First-principles data

r²SCAN gives La2Co3Ir3Rh4 (Imm2) (remark: doubtful: it includes the strain energy of another functional's geometry) an energy of formation of -0.25 eV per atom.
r²SCAN gives Hf$_2$Nb$_2$CN$_2$ (Imm2) an energy of formation of -1.19 eV per atom.
LDA predicts that MgLa2HfO6 (P21/c) (remark: doubtful: it includes the strain energy of another functional's geometry) has an energy of formation of -3.77 eV per atom.
rMS-RPBEl gives rhombohedral double perovskite Ba$_2$BiSbO$_6$ an energy of formation of -1.90 eV per atom.
HSE06 gives Al$_2$O$_3$ (C2/c) an energy of formation of -3.04 eV per atom. In the lab, Al2O3 (phase not stated) shows a formation enthalpy of -1676 kJ/mol (298.15 K).
SOGGA predicts that MnP-type PdGe (Pnma) (remark: doubtful: it includes the strain energy of another functional's geometry) has an energy of formation of -0.53 eV per atom.
HSE06 gives ordered HfSn$_{0.5}$Si$_{0.5}$O$_4$ (Imm2) (remark: doubtful: it includes the strain energy of another functional's geometry) an energy of formation of -2.87 eV per atom.
LDA predicts that a free-standing 2D crystal of GaAl$_3$N$_3$Sb (P3m1) (number of layers: 1) (remark: doubtful: it includes the strain energy of another functional's geometry) has an energy of formation of -1.05 eV per atom.
SevenNet-0 (machine-learned potential) gives Mn$_4$Co$_8$Pb$_3$Sb (Pm$\bar{3}$m) an energy of formation of 0.16 eV per atom.
PBEsol+D3 gives SrMgSe$_2$ (R$\bar{3}$m) an energy of formation of -1.78 eV per atom.
PBEsol gives PdNi$_3$In$_6$ (P3m1) an energy of formation of -0.27 eV per atom.
r2SCAN+SOC predicts that Pt2Cu (Cmcm) has an energy of formation of -0.11 eV per atom.
SevenNet-0 (machine-learned potential) gives TiBiO$_4$ (Cmcm) an energy of formation of -1.96 eV per atom.
HSE06 gives RuAl$_6$Si$_2$ (P$\bar{6}$2m) (remark: doubtful: it includes the strain energy of another functional's geometry) an energy of formation of -0.24 eV per atom.
HSE06 predicts that BaAsF (C2/m) (remark: doubtful: it includes the strain energy of another functional's geometry) has an energy of formation of -2.38 eV per atom.
PBEsol predicts that Sc$_3$Pd$_2$Cu (P$\bar{3}$m1) has an energy of formation of -0.69 eV per atom.
r²SCAN predicts that LaPd$_2$Ga (R$\bar{3}$m) has an energy of formation of -0.87 eV per atom.
HSE06 gives ordered Cu$_2$HgSnSe$_{0.5}$S$_{0.5}$Te$_3$ (Cm) (remark: doubtful: it includes the strain energy of another functional's geometry) an energy of formation of -0.29 eV per atom.
r²SCAN predicts that Sc$_3$CoRh$_2$Pt$_6$ (C2/m) (remark: doubtful) has an energy of formation of -0.95 eV per atom.
HSE06 gives Ti$_3$Ir$_2$Pt (P4/mmm) (remark: doubtful: it includes the strain energy of another functional's geometry) an energy of formation of -1.00 eV per atom.
r2SCAN+D3(BJ)-ATM+SOC gives ordered SrCuSc$_{0.75}$Al$_{0.25}$N (I4mm) (remark: doubtful: it includes the strain energy of another functional's geometry) an energy of formation of -0.59 eV per atom.
MACE-MPA-0 (machine-learned potential) predicts that RuNi$_4$Al$_5$ (C2/m) has an energy of formation of -0.67 eV per atom.
HSE06 predicts that BaI4 (P-1) (remark: doubtful: it includes the strain energy of another functional's geometry) has an energy of formation of -1.30 eV per atom.
HSE06 gives triclinic CuWO$_4$ (remark: not the ground state) an energy of formation of -1.66 eV per atom. Measurements on it find a formation enthalpy of -1105 kJ/mol (298 K).